{"compound": "methylated amorphous SiO2 (a model of SiOCH), with 2.8 Si-CH3 and 1.4 OH per nm²", "system": "reaction O-H* + Ru(cymene)(chd) → O-Ru(cymene)(chd·H)* (Ru(cymene)(chd) = (1,3-cyclohexadiene)(p-cymene)ruthenium), 1.45 nm² cell", "method": "optB88-vdW//r2SCAN+rVV10", "remark": "r2SCAN+rVV10 missed its lab check on barriers; a lower path may exist; one patch of a glass that a learned potential made; the slab may have a lower form", "Ea from the adsorbed state [eV]": 0.95, "ETS relative to the separated reactants [eV]": -0.28}
{"compound": "H/Si(001)-(2×1) with ε∥ = −3.0%", "system": "reaction GeH4(g) + H* → GeH3* + H2(g) (exchange with a surface group; the two bonds swap partners) at a surface Si atom, 2.22 nm² cell", "method": "ωB97M-V//r2SCAN+rVV10", "remark": "not checked against measurements; a lower path may exist", "activation barrier from the adsorbed state [eV]": 2.97, "ETS relative to separated reactants [eV]": 2.73, "ΔE‡_rev (adsorbed products) [eV]": 3.05, "energetic span of the reaction path, desorption included (largest rise from any state to a later one) [eV]": 2.97}
{"compound": "clean Ge-terminated Si(001)-(2×1)", "system": "reaction AsH3(g) → AsH2* + H* (dissociative adsorption) at the two atoms of one dimer (bare Ge and bare Ge), 2.36 nm² cell", "method": "r2SCAN+rVV10", "remark": "this method missed its lab check on barriers", "activation barrier from the adsorbed state [eV]": 0.74, "ETS relative to separated reactants [eV]": -0.12, "reverse activation energy [eV]": 1.67}